Sr₂NiPd₃Ge₄ in P4̄m2; r²SCAN; NN Ni–Ge separation 2.47 angstrom; NN Pd–Ge separation 2.47 angstrom; NN Sr–Pd separation 3.31 angstrom
maximum microcline (KAlSi₃O₈); r²SCAN; heat of formation -3.04 eV per atom; vs experimental value: formation enthalpy = -946.3 kcal/mol (microcline, 298 K)
BaSr₂ZnO₄ in Cmcm; r²SCAN; heat of formation -2.60 eV per atom
TiV4Ir5 in Pmma; r²SCAN; volume magnetization μ_0M 0.060 T; DOS spin polarization at E_F 15 %
NiSbBO₅ in C2/c; r²SCAN+U; V_zz(Ni) 3.88 ×10²¹ V/m²; nickel electric field gradient (EFG) asymmetry parameter 0.35; absolute value of eQV_zz/h at the nickel nucleus 15.2 MHz; frequency of the uppermost Ni NQR line 7.75 MHz; V_zz(Sb) 5.51 ×10²¹ V/m²; antimony electric field gradient (EFG) asymmetry parameter 0.99
NaGd₂OsO₆ in P2₁/c, Gd-155 Moessbauer spectrometry; r²SCAN; isomer shift δ at the Gd site referred to a source embedded in SmPd₃ 0.55 mm/s; Gd Mössbauer quadrupole coupling constant e²qQ -8.16 mm/s; V_zz(Gd) -18.5 ×10²¹ V/m²; gadolinium electric field gradient (EFG) asymmetry parameter 0.76
DyCu₄Au in F4̄3m; r²SCAN; ε″ (interband, 0.5 eV) 165; ε″ (interband, 0.75 eV) 54; ε″ (interband, 1 eV) 22; ε″ (interband, 1.25 eV) 7.5; ε″ (interband, 1.5 eV) 6.8; ε″ (interband, 2 eV) 12
TlCoIrCl₆ in C2; r²SCAN+U+rVV10; net spin moment 0.00 Bohr magnetons per atom
La₂Rh₄As₃P in P4̄m2; r²SCAN; logarithmic derivative of the magnetic moment with respect to volume 6.78; K 142 GPa
Ti₆PtSe₂ in P6̄2m; r²SCAN; Ti 3d projected DOS at the Fermi level (states/eV per Ti atom) 0.61; Pt 5d projected DOS at the Fermi level (states/eV per Pt atom) 0.16; Se 4p projected DOS at the Fermi level (states/eV per Se atom) 0.040
BaCuO₂ in P6₃/mmc; r²SCAN+U; Néel point 16 K; T_MF 23 K; Weiss temperature θ_W 18 K; bandwidth of spin-wave excitations 28 meV; maximum magnon velocity 3.4 km/s; minimum magnon velocity v_min 1.4 km/s
ScNiC₂ in Amm2; r²SCAN; bulk modulus B_0 182 GPa
BaTi₁₀S₁₆ in P1̄; r²SCAN; N(E_F) 0.38 per eV per atom
La₃In₄Ga₂ in C2/m; r²SCAN; elastic stiffness constant C46 -3.0 GPa
RbNaCu₂F₆ in P4/mmm; r²SCAN; NN Cu–F separation 1.95 angstrom; NN Na–F separation 2.74 angstrom; NN Rb–F separation 2.83 angstrom
Na₂Sc(CO₃)(PO₄) in P2₁/m; r²SCAN shifted to the HSE06 gap; refractive index at 589 nm for light polarized along b 1.54; principal refractive index at 589 nm (axis close to the bc-plane normal) 1.58; refractive index at 589 nm at 8° to the c axis 1.63